Calculated properties

formula	system	functional	remark	Eb of the pristine domain wall (same wall area) [eV]
O_N at the 180° (21-30) domain wall in wurtzite AlN	an IDB* with a kink every 2½ cells, whose step moves those kinks, charge +1, one defect per 82 Å² of wall	r2SCAN on r2SCAN+rVV10 geometries	not checked against measurements	1.027
a vacancy of O at the 180° domain wall on (010) in polar orthorhombic (Pca21) HfO2	with the tetragonal pattern reversed and the polar layers in register, which is locally Pbca, charge +2, defect at (0.25, 0.25, 0.25) of the non-polar parent's cell, 4-fold O site, one defect per 53 Å² of wall, wall moving with oxygen crossing the cation plane	r2SCAN on r2SCAN+rVV10 geometries	not checked against measurements	0.856
polar orthorhombic Pca2₁ Hf0.5Zr0.5O2 with an O vacancy at the 180° domain wall on (110)	with the tetragonal pattern reversed and the polar layers in register, cations ordered in planes that alternate along c, charge +2, defect at (0.25, 0.25, 0.25) of the non-polar parent's cell, 4-fold O site, one defect per 74 Å² of wall, wall moving with oxygen crossing the cation plane	r2SCAN on r2SCAN+rVV10 geometries	not checked against measurements; depends on the cell's width	0.262
La in place of Hf paired with a vacancy of O at the head-to-tail 90° domain wall on (011) in polar orthorhombic (Pca21) Hf0.5Zr0.5O2	a twin that exchanges b and c, by the operation (a,c,b), cations ordered in planes that alternate along a, charge +1, defect at (0, 0, 0) and (0.25, -0.25, -0.25) of the non-polar parent's cell, 3-fold O site, one defect per 75 Å² of wall, wall moving with oxygen staying in its cation tetrahedron	HSE06 on r2SCAN+rVV10 geometries	not checked against measurements	0.041